Calculations on Ni<sub>2</sub>AuAl in No. 123 (on the lattice of Ni2AuGa) with SevenNet-0 (machine-learned potential) yield a softest optical mode frequency at q = 0 (negative if unstable) of 78.89 cm⁻¹.

Calculations on Li3CoO4 in Cmmm with LAK (remark: not the ground state) yield a maximum atom-resolved spin moment of 1.369 μ_B.